Simulation summary

Compound & System & Functional & Remark & Thermodynamic charge-state transition energy (+1/0) measured from the valence band top of amorphous Al$_2$O$_3$ [eV] \\
\hline
a-Al$_2$O$_3$/a-SiO$_2$ interface with a nearby oxygen vacancy & 2.1 Å into the amorphous Al2O3 from interface 1, at a site bonded to 3 Al & HISS & one site in one model; a metastable level in HSE06; the same calculation in HSE06 missed its lab check & 4.20 \\